- CuSnOS (space group P4/nmm): r2SCAN+rVV10 N(EF) 0.35 per eV per atom
- Ta2Rh3Pd3 (space group Pmmm): r²SCAN N(EF) 0.46 per eV per atom
- bcc tantalum: r²SCAN N(EF) 1.23 per eV per atom
- Ir2Te3 (space group R-3c): r²SCAN N(EF) 0.053 per eV per atom
- Y2Sc (space group C2/m): r²SCAN N(EF) 0.81 per eV per atom
- YTiRuSi2 (space group I-4m2): r²SCAN N(EF) 0.32 per eV per atom
- Rh7In (space group Fm-3m): r²SCAN N(EF) 0.92 per eV per atom
- MnRu3Al2 (space group Cmmm): r²SCAN N(EF) 0.51 per eV per atom
- Ti4Ta2In3C3 (space group C2/c): r²SCAN N(EF) 0.43 per eV per atom
- Y2Si (space group Pnma): r²SCAN N(EF) 0.37 per eV per atom
- Sc3Ir (space group Cmcm): r²SCAN N(EF) 0.96 per eV per atom
- ScCu2Ga3 (space group Immm): r²SCAN N(EF) 0.32 per eV per atom
- CeRu4As12 (space group Im-3): r²SCAN N(EF) 0.049 per eV per atom
- Y2CoIr3Ge4 (space group P-4m2): r²SCAN N(EF) 0.54 per eV per atom
- BaAg4F12 (space group Im-3m): r²SCAN N(EF) 0.33 per eV per atom
- ordered Zr1.5Ti0.5Zn (space group P4/mmm): r²SCAN N(EF) 0.71 per eV per atom